DFT (PBEsol) run on InGaNSb (space group P3m1), -1% biaxial strain in the (0001) plane (remark: doubtful) finished: avg. Fermi velocity vF = 4.632 10⁵ m/s
DFT (PBE) run on InBi (space group P4/nmm), +1% biaxial strain in the (001) plane (remark: doubtful: the k-mesh, or the interpolation on it, may be too coarse) finished: avg. Fermi velocity vF = 6.186 10⁵ m/s
DFT-LDA run on cubic ReO3 (space group Pm-3m), +2% uniaxial strain along [001], other dimensions held finished: avg. Fermi velocity vF = 8.919 10⁵ m/s, strain energy = 10.04 meV atom⁻¹, uniaxial stress σ (positive in tension) = 12.58 GPa
DFT (PBE) run on ordered Mo₀.₂₅W₀.₇₅ (space group No. 225), constrained to the Nb₃Mo lattice (remark: doubtful) finished: avg. Fermi velocity vF = 4.724 10⁵ m/s
DFT-LDA run on WC-type WN, +3% (0001) biaxial strain, out-of-plane dimension fixed finished: avg. Fermi velocity vF = 6.808 10⁵ m/s, strain energy = 47.84 meV atom⁻¹, average in-plane stress (tensile positive) = 23.68 GPa
r2SCAN+rVV10 run on ordered Zr₀.₅Ti₀.₅N (space group No. 187) (remark: doubtful) finished: avg. Fermi velocity vF = 4.351 10⁵ m/s
DFT-LDA run on ordered PtGe₀.₅Si₀.₅ (space group No. 123), constrained to the Ru₂GeSi lattice (remark: doubtful) finished: avg. Fermi velocity vF = 9.527 10⁵ m/s
DFT (PBE) run on L12 TiPd3 (space group Pm-3m) finished: avg. Fermi velocity vF = 2.403 10⁵ m/s, Hill shear modulus = 87.50 GPa, Young's modulus (Voigt–Reuss–Hill average) = 225.9 GPa, c11 = 262.3 GPa, c12 = 138.9 GPa, c44 = 110.6 GPa
DFT (PBE) run on VTaSi₂ (space group No. 65) finished: avg. Fermi velocity vF = 5.118 10⁵ m/s
vdW-DF run on TaCuIrCo (space group No. 47) finished: avg. Fermi velocity vF = 4.444 10⁵ m/s
DFT (PBEsol) run on PdAg₃ (space group No. 65) (remark: doubtful) finished: avg. Fermi velocity vF = 8.553 10⁵ m/s
DFT (PBEsol) run on WMn₂Sn (space group No. 225), +3.6% isotropic strain within the (001) plane finished: avg. Fermi velocity vF = 2.313 10⁵ m/s
DFT (PBEsol) run on HfN (space group No. 194), -1% isotropic strain within the (0001) plane (remark: doubtful) finished: avg. Fermi velocity vF = 5.002 10⁵ m/s
DFT (PBEsol) run on LiRh (space group P-6m2) (remark: doubtful) finished: avg. Fermi velocity vF = 3.472 10⁵ m/s
revPBE run on CaTiAsBr (space group Pmm2), on the lattice of CaTiAsI finished: avg. Fermi velocity vF = 2.047 10⁵ m/s, maximum local spin moment = 1.750 μB
DFT (PBEsol) run on CoRuAl₂ (space group No. 225) finished: avg. Fermi velocity vF = 4.580 10⁵ m/s